Simulation summary

* bare TiN(100), reaction Co(CO)3(NO) → O* + C3CoNO3* at a full inhibitor layer of aniline (bound by aniline → C6H6N* + ½ H2; 4.5 per nm²), 1.78 nm² cell, gas at 10 Pa: transition-state theory on rev-vdW-DF2//r2SCAN+rVV10 (remark: not checked against measurements; with estimated vibrations) activation energy of the reaction from the adsorbed state, from the local Arrhenius slope at 250 °C 2.41 eV, log10 k_fwd (k_fwd in s⁻¹, adsorbed reactant) at 250 °C -12.6, log10 of the backward rate constant (s⁻¹) at 250 °C -2.2, log10 of the probability of reaction per gas-surface collision at 250 °C -28.1
* bare Ru(0001), reaction Ru(tmm)(CO)3 → C7H5O3Ru* + H* (by C-H scission; Ru(tmm)(CO)3 = tricarbonyl(trimethylenemethane)ruthenium) at a full inhibitor layer of p-toluidine (bound by toluidine → C7H8N* + ½ H2; 1.9 per nm²), 1.57 nm² cell: r2SCAN+rVV10 (remark: not checked against measurements; the inhibitors move aside, over an unknown barrier) apparent barrier (transition state vs. separated reactants) 0.73 eV, barrier height measured from the adsorbed state 1.33 eV, E_TS(inhibited) − E_TS(uninhibited), each at its best site 4.36 eV
* W(110) + (2×1)-O(3-fold hollow) at θ = 1/2, reaction Ru(EtCp)2 → C14H17Ru* + H* (by C-H scission, with the H going to the surface's O; Ru(EtCp)2 = bis(ethylcyclopentadienyl)ruthenium), cell footprint 1.13 nm², gas pressure set to 10 Pa: transition-state theory on rev-vdW-DF2//r2SCAN+rVV10 (remark: this method missed its lab check on sticking probabilities; the product can fall back, so it assumes a further step that takes 1 s; with estimated vibrations) base-10 logarithm of the per-site net rate in s⁻¹ at 150 °C, assuming no competing reactions -6.7, base-10 logarithm of the per-site net rate in s⁻¹ at 250 °C, assuming no competing reactions -8.1, base-10 logarithm of the per-site net rate in s⁻¹ at 350 °C, assuming no competing reactions -9.1, base-10 logarithm of the per-site net rate in s⁻¹ at 450 °C, assuming no competing reactions -9.8
* hydroxylated (-111) surface of monoclinic HfO2 with terminal and bridging OH coverages of 2.3 and 2.3 nm⁻², respectively, reaction MoO2Cl2 → MoO2Cl* + Cl* at a full inhibitor layer of (dimethylamino)trimethylsilane (bound by SiMe3(NMe2) + H* → SiC3H9* + C2H7N; 3.1 per nm²), cell footprint 1.31 nm², gas pressure set to 10 Pa: transition-state theory on HSE06-D3(BJ)//r2SCAN+rVV10 (remark: not checked against measurements; from a constrained structure, not a true saddle; in the adsorbed product the ligand only bridges to the surface; the top may be a constrained point on the way into the layer; the top of the way in, as none of the reaction's own was located; with estimated vibrations) log10 of the backward rate constant (s⁻¹) at 400 °C 5.5
* a-SiO2 (4.1 OH/nm²), bis(1-dimethylamino-2-propoxo)nickel adsorbed on a full inhibitor layer of (dimethylamino)trimethylsilane (bound by SiMe3(NMe2) + H* → SiC3H9* + C2H7N; 2.8 per nm²), less one molecule per cell,, surface cell area 1.45 nm²: HSE06-D3(BJ)//r2SCAN+rVV10 (remark: not checked against measurements; one patch of a glass that a learned potential made; the slab has a lower form) molecular adsorption energy, E(surface + molecule) − E(surface) − E(molecule) -0.97 eV
* amorphous Si3N4 with 4.3 NH2 and 4.3 NH per nm², carrying the product of N-H* + Ru(dmpd)2 → N-Ru(dmpd)* + Hdmpd, reaction Ru(dmpd)* + H2 → RuH(dmpd)* + H* (with that H on an atom that held the fragment), cell footprint 1.16 nm², gas pressure set to 10 Pa: transition-state theory on ωB97M-V//r2SCAN+rVV10 (remark: not checked against measurements; its edge-sharing tetrahedra may be unusually reactive; one patch of a glass that a learned potential made; the precursor's own reaction is doubtful; the slab has a lower form) activation energy of the reaction from the adsorbed state, from the local Arrhenius slope at 250 °C 0.49 eV, log10 k_fwd (k_fwd in s⁻¹, adsorbed reactant) at 250 °C 8.2, log10 of the backward rate constant (s⁻¹) at 250 °C 6.2, log10 of the forward rate per site in s⁻¹ at 250 °C, ignoring the reverse reaction -1.1
* a-Al2O3 (7.2 OH/nm²), reaction butanal → butanal* (bound by its C and its O, with one of the surface's OH pulled off it and onto the C in the product's settled form), surface cell area 1.11 nm²: r2SCAN+rVV10 (remark: this method missed its lab check on barriers; includes a surface proton's move; one patch of a glass that a learned potential made; the slab has a lower form) barrier height measured from the adsorbed state 1.43 eV
* clean molybdenum (110) surface, MoCl5 adsorbed on a full inhibitor layer of octylphosphonic acid (bound by OctPO3H2 → PC8H18O3* + ½ H2; 5.9 per nm²), less one molecule per cell,, cell footprint 1.54 nm², gas pressure set to 10 Pa: transition-state theory on rev-vdW-DF2//r2SCAN+rVV10 (remark: not checked against measurements; each molecule is taken to wait as the bound ion; the adsorbed precursor is ionized, so this holds only at about one per cell; the reference layer relaxed to a lower form; with estimated vibrations) lg θ_eq for molecular adsorption at 400 °C, with no reactions considered -3.5
* amorphous MoO3 with an OH density of 4.1 nm⁻², as a model of native Mo oxide, reaction O-H* + Ru(EtCp)2 → O-Ru(EtCp)* + EtCpH (Ru(EtCp)2 = bis(ethylcyclopentadienyl)ruthenium) at a full inhibitor layer of bis(dimethylamino)dimethylsilane (bound by SiMe2(NMe2)2 + H* → SiC4H12N* + C2H7N; 2.0 per nm²), less one molecule per cell,, surface cell area 1.46 nm²: r2SCAN+rVV10 (remark: not checked against measurements; one patch of a glass that a learned potential made) reaction energy with the products still adsorbed, referenced to the separated reactants -0.48 eV, reaction energy from the separated reactants to the separated products 0.88 eV
* 2×1 reconstruction of the Si0.5Ge0.5 (100) surface terminated with one hydrogen per dimerized atom, reaction Si-H* + PH2(tBu) → Si-PH(tBu)* + H2 (PH2(tBu) = (tert-butyl)phosphine), cell footprint 1.22 nm², gas pressure set to 10 Pa: transition-state theory on rev-vdW-DF2//r2SCAN+rVV10 (remark: this method missed its lab check on sticking probabilities; one random arrangement of the alloy; with estimated vibrations) base-10 logarithm of the per-site net rate in s⁻¹ at 150 °C, assuming no competing reactions -16.8, base-10 logarithm of the per-site net rate in s⁻¹ at 250 °C, assuming no competing reactions -13.6, base-10 logarithm of the per-site net rate in s⁻¹ at 350 °C, assuming no competing reactions -11.4, base-10 logarithm of the per-site net rate in s⁻¹ at 450 °C, assuming no competing reactions -9.8
* H/Ge(100)-(2×1) (1 H per dimer atom) vs a-SiO2 (OH density 4.1 nm⁻²), initial uptake of MoOCl4 with no inhibitor, precursor pressure at the surface 10 Pa: transition-state theory on rev-vdW-DF2//r2SCAN+rVV10 (no better than guessing on published processes) (remark: this method missed its lab check on sticking probabilities; first steps on ideal surfaces, not a film's selectivity; one patch of a glass that a learned potential made; the limits are for a further step that takes 1 s or no time; the slab has a lower form; this approach missed its lab check on selectivity; uptake on H-terminated Ge may be too low) decadic logarithm of the rate of uptake on H-terminated Ge normalised to that on SiO2 (lower bound, 250 °C) -2.7, upper limit of the log10 uptake rate ratio, H-terminated Ge vs. SiO2, at 250 °C -1.4
* clean copper (111) surface, reaction TiI4 → TiI3* + I* at a full inhibitor layer of butanethiol (bound by BuSH → C4H9S* + ½ H2; 6.1 per nm²), less one molecule per cell,, cell footprint 1.48 nm², gas pressure set to 10 Pa: transition-state theory on rev-vdW-DF2//r2SCAN+rVV10 (remark: not checked against measurements; an inhibitor lifts off the surface, over an unknown barrier; from a constrained structure, not a true saddle; includes a rearrangement of the surface; other bonds change too; the inhibitors move aside, over an unknown barrier; the top may be a constrained point on the way into the layer; with estimated vibrations) log10 k_fwd (k_fwd in s⁻¹, adsorbed reactant) at 400 °C -2.2
* native-oxide model for ruthenium consisting of a disordered RuO2 layer on Ru(0001) with 3.8 OH per square nanometre, reaction O-H* + HfCl4 → O-HfCl3* + HCl at a full inhibitor layer of butanethiol (bound by BuSH + OH* → C4H9S* + H2O; 3.8 per nm²), less one molecule per cell,, cell footprint 1.57 nm², gas pressure set to 10 Pa: transition-state theory on rev-vdW-DF2//r2SCAN+rVV10 (remark: not checked against measurements; its electronic state is in doubt; one patch of a glass that a learned potential made; the reference layer relaxed to a lower form; with estimated vibrations) activation energy of the reaction from the adsorbed state, from the local Arrhenius slope at 250 °C 0.94 eV, log10 k_fwd (k_fwd in s⁻¹, adsorbed reactant) at 250 °C 4.0, log10 of the backward rate constant (s⁻¹) at 250 °C 10.5, log10 of the probability of reaction per gas-surface collision at 250 °C -2.0